Calculated properties

r2SCAN meta-GGA run on amorphous In-Ga-Zn-O (In:Ga:Zn = 3:2:1), O atom (bonded to 1 In and 2 Ga; 3.92 Å from the defect) at an O vacancy holding two H (charge +2; as one H on metal and a hydroxyl; the missing O was bonded to 1 In, 1 Ga and 1 Zn; nearest metals Zn at 1.9 Å, Ga at 1.9 Å, In at 2.3 Å, Ga at 3.3 Å and In at 3.7 Å) (remark: not checked against measurements; a learned potential made the glass; without the cell's charged background, about 0.2 eV higher per unit of positive charge; with the core hole its sign may differ) finished: O 1s BE shift (initial state only) vs. mean O BE of the defect-free film = 0.30 eV, initial-state oxygen 1s core-electron binding energy minus that of the same atom without the defect = -0.10 eV
TASK run on H interstitial near the SiO₂/Si(001) interface (model 2), d = 1.4 Å into Si from interface 1, 2-fold Si coordination for q = +1, 1-fold for q = -1 (remark: one site in one model; shallow levels aren't counted; includes a wider rearrangement of the stack) finished: q(EF = E_VBM), Si = 1 e, defect charge state with the Fermi level at the Si conduction band edge = -1 e
binary-encounter-Bethe (BEB) theory on G0W0 levels//ωB97X-D3(BJ) run on gaseous BBrI, name: bromoiodoboron (remark: not checked against measurements) finished: total ionization cross section at an incident electron energy of 10 eV = 0.202 Å², total ionization cross section at an incident electron energy of 12 eV = 0.983 Å², total ionization cross section at an incident electron energy of 15 eV = 3.04 Å², total ionization cross section at an incident electron energy of 20 eV = 6.04 Å², total ionization cross section at an incident electron energy of 30 eV = 9.51 Å², total ionization cross section at an incident electron energy of 50 eV = 11.6 Å²
r2SCAN on r2SCAN+rVV10 geometries run on hydroxylated monoclinic ZrO2(-111), with 4.5 bridging OH per nm², intact adsorbed tricarbonyl(1,3-cyclohexadiene)ruthenium, coverage 0.75 per nm² finished: vacuum level (VL) shift due to the adsorbate, referenced to the adsorbate-free surface = -0.38 eV
HSE06 (relaxed in HSE06) run on interstitial H in amorphous In-Si oxide (In:Si = 5:1), mean over sites (remark: a learned potential made the glass; not checked against measurements; the RPA puts such levels lower in energy; some of its traps are shallow in r2SCAN, and may ionise in a larger cell) finished: trap depth Ec − Et (+/-) = -0.68 eV, Ec − E(+1/-1), both charge states taken after any downhill hop = -0.75 eV
r2SCAN+rVV10 run on otherwise H-covered Si(110), loss peak (mostly the Si-H stretch of SiH bonded to three Si) in the infrared difference spectrum (after less before, reacting groups only, field normal to the surface, 20 cm-1 line width) of the step Cl* + H* → HCl(g) (at two top atoms that face each other across a trough (Ge-Cl and Ge-H)), 1.3 nm² cell (remark: not checked against measurements; the product may have lower forms) finished: per-cell reduction in infrared intensity IIR, from peak height as a single-line equivalent = 5.2 km/mol
r2SCAN+rVV10 run on a single Fe adatom on Zn(0001) (remark: this method missed its lab check on metal adatoms) finished: Ead, free-atom reference (negative for exothermic adsorption) = -2.065 eV
HISS run on zinc-blende CdTe in F-43m, Os on Cd's site, net spin 2 μB at charge 0 and 3 μB at charge -1 (remark: the spin is unsure; this method missed its lab check) finished: trap level Et − Ev (0/-) = 1.45 eV, trap depth Ec − Et (0/-) = 0.40 eV